Y2Sc3N5 (C2/m), +1.6% uniaxial strain along [100], other dimensions held / PBEsol / energy relative to the unstrained structure: 3.596 meV atom⁻¹ / σ (uniaxial, tension positive): 5.977 GPa
GeSi4C5 (P3m1) / PET-MAD-S 1.6 (machine-learned potential) / average volume per atom: 10.7 Å^3/atom
Sn2Au7Rb4 (R-3m), [0001] axis strained uniaxially by +1.5% / LDA / density of states within about 0.4 eV of the Fermi energy: 0.255 states/eV per atom
BaPtSb (P-6m2) / r2SCAN / average volume per atom: 29.8 Å^3/atom